DFT results

| formula | space group | case | functional | band gap of a free layer in HSE06 [eV] |
|---|---|---|---|---|
| Tl2Ge7S8 | #14 | - | HSE06 | 1.59 |
| WMoTe4 | Pmmn | - | the single-layer tool (HSE06, on r2SCAN+rVV10's structure) | 1.48 |
| RuIr8(NH3)2(AsS)8(S2) | P21/c | - | HSE06 | 0.86 |
| Cu3Ga7Al4N4H12Te2Se16 | #5 | - | HSE06 | 1.11 |
| AlSi6C6NH | #164 | orbitals: Al C H N Si | the single-layer tool (HSE06, on r2SCAN+rVV10's structure) | 0.95 |
| Mg4GeBiI | #164 | - | the single-layer tool (HSE06, on r2SCAN+rVV10's structure) | 0.87 |